First-principles data

Q: What does HSE06 ΔSCF give for a Si atom (bonded to 4 C at 1.85 to 1.90 Å; 1.8 Å from the defect's centre; 1.3 Å into the 4H-SiC from the interface at the C face (000-1) of 4H-SiC) at a C dangling bond (backed by three Si) (charge 0; spin moment 1 μB; 0.9 Å into the 4H-SiC from the interface at the C face (000-1) of 4H-SiC) in a stack of SiO$_{2}$/4H-SiC (polar faces, model 3) (remark: atoms' shifts narrowly missed their lab check; one small model of the interface; the mean of any spin-split line; the frozen core made Si's shifts 12% too large in test molecules)?
A: The change in the same atom's Si 2p binding energy on introducing the defect is -0.06 eV.

Task: estimate the transition-state theory on r²SCAN+rVV10 result for the reaction Mg-O + H2O → Mg-OH + H-O of one molecule with one Mg-O bond in amorphous MgSiO3 (at one 3.04 Å bond picked as typical, with the attacked Mg bonded to 5 O, and the leaving O to 2 Si at angles of 77° and 149° to the bond) (remark: not checked against measurements; a learned potential made the glass; other bonds change too; includes the molecule's move from another atom, where it may react more easily; the attacked bond doesn't fully break; no tunnelling or back reaction).
Answer: log10 prefactor (s⁻¹, incl. ZPE term, 25 °C) 13.5, log10 prefactor (s⁻¹, incl. ZPE term, 400 °C) 13.2 and log10 prefactor (s⁻¹, incl. ZPE term, 900 °C) 13.2